First-principles data

1. tetragonal Zr2CuGe in P4/mmm: DFT (PBEsol) density of states within about 0.2 eV of the Fermi energy 0.734 states/eV per atom, average band velocity magnitude at EF 3.267 10⁵ m/s, Hill-averaged shear modulus GH 33.50 GPa, E_Hill 92.53 GPa, elastic constant C11 153.6 GPa, elastic constant C12 109.6 GPa
2. BeCu2SnTe4 in I-42m: r2SCAN+SOC density of states within about 0.2 eV of the Fermi energy 0.089 states/eV per atom
3. SrAlO3 in Pm-3m, +4.5% shear strain between [110] and [001]: hybrid DFT (HSE06) density of states within about 0.2 eV of the Fermi energy 0.485 states/eV per atom, E(ε) − E(0) 5.721 meV per atom, shear stress 3.827 GPa
4. Cd2PbSSeTe in I4mm: DFT (LDA) density of states within about 0.2 eV of the Fermi energy 0.275 states/eV per atom
5. tetragonal TiNb2Sn in P42/mmc: hybrid DFT (HSE06) density of states within about 0.2 eV of the Fermi energy 0.807 states/eV per atom
6. rhombohedral Mg2IrCu3 in R-3m: mBEEF density of states within about 0.2 eV of the Fermi energy 0.419 states/eV per atom
7. orthorhombic AgInSn in Ima2: hybrid DFT (HSE06) density of states within about 0.2 eV of the Fermi energy 0.363 states/eV per atom
8. cubic TaAl in P213: DFT (LDA) density of states within about 0.2 eV of the Fermi energy 0.797 states/eV per atom
9. orthorhombic Pt2CuLi in Pmmm: LDA (VWN) density of states within about 0.2 eV of the Fermi energy 0.755 states/eV per atom, average band velocity magnitude at EF 4.004 10⁵ m/s
10. tetragonal HfTiMoCu in P4mm: r2SCAN+SOC density of states within about 0.2 eV of the Fermi energy 0.884 states/eV per atom, average band velocity magnitude at EF 3.540 10⁵ m/s
11. LaCu2GeSi in I4mm: WC density of states within about 0.2 eV of the Fermi energy 0.281 states/eV per atom
12. A15 Nb3Au: WC density of states within about 0.2 eV of the Fermi energy 1.474 states/eV per atom
13. tetragonal Zr4RhGa in I422: DFT (PBEsol) density of states within about 0.2 eV of the Fermi energy 0.888 states/eV per atom, Hill-averaged shear modulus GH 36.13 GPa, E_Hill 99.20 GPa, elastic constant C11 189.7 GPa, elastic constant C12 108.8 GPa, elastic constant C13 99.47 GPa
14. tetragonal Ir3ZnGa2 in P4/mmm: DFT (PBEsol) density of states within about 0.2 eV of the Fermi energy 0.187 states/eV per atom, Hill-averaged shear modulus GH 101.6 GPa, E_Hill 267.8 GPa, elastic constant C11 370.2 GPa, elastic constant C12 185.8 GPa, elastic constant C13 181.0 GPa
15. orthorhombic V3C2N in Immm: MS-PBEl density of states within about 0.2 eV of the Fermi energy 0.604 states/eV per atom
16. rhombohedral PdAg2Sn4 in R-3m: DFT (LDA) density of states within about 0.2 eV of the Fermi energy 0.453 states/eV per atom
17. cubic HfMnPdRh in F-43m: hybrid DFT (HSE06) density of states within about 0.2 eV of the Fermi energy 0.519 states/eV per atom, spin polarization ratio near the Fermi energy 4.38 %, maximum local spin moment 4.473 μ_B
18. cubic Ta3Ru in Pm-3n, same cell size and shape as Mo3Ru: DFT (LDA) density of states within about 0.2 eV of the Fermi energy 0.596 states/eV per atom
19. tetragonal ZrPdAg in I4mm: AM05 density of states within about 0.2 eV of the Fermi energy 0.480 states/eV per atom, average band velocity magnitude at EF 4.407 10⁵ m/s
20. tetragonal RhNi in P4/mmm: r2SCAN+rVV10 density of states within about 0.2 eV of the Fermi energy 1.446 states/eV per atom, average band velocity magnitude at EF 3.482 10⁵ m/s
21. monoclinic MgLa2 in C2/c: hybrid DFT (HSE06) density of states within about 0.2 eV of the Fermi energy 0.889 states/eV per atom
22. orthorhombic LaNiAl2 in Cmcm: hybrid DFT (HSE06) density of states within about 0.2 eV of the Fermi energy 0.414 states/eV per atom
23. tetragonal CaZnGa2Al in I-4m2: DFT (LDA) density of states within about 0.2 eV of the Fermi energy 0.216 states/eV per atom
24. tetragonal tantalum(II) oxide in P4/nmm, same cell size and shape as VO: MS-PBEl density of states within about 0.2 eV of the Fermi energy 0.369 states/eV per atom, average band velocity magnitude at EF 6.677 10⁵ m/s
25. trigonal BaMgAu2Si2 in P-3m1: DFT (PBEsol) density of states within about 0.2 eV of the Fermi energy 0.414 states/eV per atom, Hill-averaged shear modulus GH 40.86 GPa, E_Hill 104.6 GPa, elastic constant C11 165.4 GPa, elastic constant C12 61.22 GPa, elastic constant C13 48.10 GPa
26. TiIr2Al in I4/mmm: r2SCAN+SOC density of states within about 0.2 eV of the Fermi energy 0.236 states/eV per atom, average band velocity magnitude at EF 7.123 10⁵ m/s
27. monoclinic Sn2Si3C3 in Pm, (100) plane strained biaxially by +0.5%: DFT (PBEsol) density of states within about 0.2 eV of the Fermi energy 0.192 states/eV per atom, E(ε) − E(0) 0.476 meV per atom, mean biaxial stress (tension positive) 0.980 GPa
28. orthorhombic W2PtNi in Pmm2: HISS density of states within about 0.2 eV of the Fermi energy 0.390 states/eV per atom, average band velocity magnitude at EF 6.015 10⁵ m/s
29. trigonal SrCaAu2Ga2 in P-3m1, [1-100] axis strained uniaxially by +0.75%: DFT (PBEsol) density of states within about 0.2 eV of the Fermi energy 0.533 states/eV per atom, E(ε) − E(0) 0.411 meV per atom, uniaxial stress (+ tensile, − compressive) 0.807 GPa
30. CrFeCoPb in F-43m: hybrid DFT (HSE06) (remark: doubtful: the cells may be in different spin or electronic states, so their differences needn't come from the stated change) density of states within about 0.2 eV of the Fermi energy 0.251 states/eV per atom, spin polarization ratio near the Fermi energy 53.95 %, maximum local spin moment 3.702 μ_B
31. tetragonal VTl2F4 in I4/mmm: DFT (PBEsol) density of states within about 0.2 eV of the Fermi energy 0.505 states/eV per atom, spin polarization ratio near the Fermi energy 73.33 %, maximum local spin moment 2.073 μ_B
32. orthorhombic NbCr2Si in Ama2, same cell size and shape as Ta2NbSi: HISS density of states within about 0.2 eV of the Fermi energy 0.392 states/eV per atom, spin polarization ratio near the Fermi energy 3.57 %, maximum local spin moment 3.746 μ_B